DFT results

In6P3As2Sb (P1), neutral phosphorus on the arsenic site (P_As) (site 1 of 2), 36-atom cell, from the pure elements
functional: DFT-r2SCAN
defect formation energy: 0.04 eV

Ni2AgTe3 (P-3m1), neutral nickel self-interstitial (Ni_i), 36-atom cell, from the pure elements
functional: r2SCAN+rVV10
defect formation energy: 0.15 eV

Ga2MnWO8 (Cmmm), neutral H interstitial, 24-atom cell, from the pure elements
functional: DFT-PBEsol
remark: doubtful
defect formation energy: -0.90 eV

MgCd2ZnTe4 (Pmm2), neutral Mg vacancy, 32-atom cell, from the pure elements
functional: r2SCAN+rVV10
defect formation energy: 3.94 eV

MgLa2Y (P4mm), neutral lanthanum on the magnesium site (La_Mg), 32-atom cell, from the pure elements
functional: r2SCAN-L
remark: doubtful: it includes the strain energy of another functional's geometry
defect formation energy: 0.73 eV

SrPtCuZn (R3m), neutral zinc on the platinum site (Zn_Pt), 32-atom cell, from the pure elements
functional: DFT-r2SCAN
defect formation energy: 1.35 eV

Hg4Se3Te (Pmn2_1), neutral selenium on the tellurium site (Se_Te), 32-atom cell, from the pure elements
functional: DFT (LDA)
defect formation energy: -0.23 eV

HfNiAl5 (P4/mmm), neutral interstitial hydrogen (H_i), 28-atom cell, from the pure elements
functional: DFT-HSE06
remark: doubtful: it includes the strain energy of another functional's geometry
defect formation energy: 0.19 eV